First-principles data

PbH₂F₄ (Fddd) by r2SCAN -> electron effective mass m* 1.50 m_e
Ba₇H₁₂F₂ (P6̄) by r2SCAN -> electron effective mass m* 1.40 m_e
RhRbF₆ (R3̄) by r2SCAN -> electron effective mass m* 38.00 m_e
Sn₂Co₂NbTa (Pm) by r2SCAN -> electron effective mass m* 1.40 m_e
FeRb₃Se₄ (C2) by r²SCAN+rVV10 -> electron effective mass m* 13.00 m_e
Hg₃GeO₂F₆ (P3̄m1) by r²SCAN+rVV10 -> electron effective mass m* 0.61 m_e
ScBiTl₂Te₄ (P2/m) by r²SCAN+rVV10 -> electron effective mass m* 0.30 m_e
CsCuS3 (C2/c) by r²SCAN+rVV10 -> electron effective mass m* 0.88 m_e
PuLi₂Cl₈ (C2/m) by r²SCAN+rVV10 -> electron effective mass m* 21.00 m_e
PdRb₂C₂ (P3̄m1) by r2SCAN -> electron effective mass m* 0.49 m_e
AlZn₂AgTe₄ (I4̄2m) by r²SCAN+rVV10 -> electron effective mass m* 0.14 m_e
Li4Cr3Sn2V3O16 (P1) by r²SCAN+U -> electron effective mass m* 39.00 m_e